First-principles data

* bare α-Al2O3(0001), C atom (bonded to 3 H and Si; one of 3 alike) of intact adsorbed SiMe3(NMe2), coverage 0.73 per nm²: r²SCAN ΔSCF on r²SCAN+rVV10 geometries (remark: not checked against measurements) core-level C 1s binding-energy shift (relative to C bonded to 3 H and Si in gaseous SiMe3(NMe2)) -0.25 eV
* bare Ge(100), with buckled dimers (p(2×2)), C atom (bonded to 3 H and N; one of 8 alike) of intact adsorbed Hf(NMe2)4, coverage 0.78 per nm²: PBEsol ΔSCF on r²SCAN+rVV10 geometries (remark: not checked against measurements) core-level C 1s binding-energy shift (relative to C bonded to 3 H and N in gaseous Hf(NMe2)4, a mean over 8 such atoms) -0.03 eV